Computed values

Cs$_2$Ba$_4$Zn$_5$Sn$_{29}$ (R3) / r2SCAN+rVV10 / shear modulus μ 24 GPa / Young's modulus E 60 GPa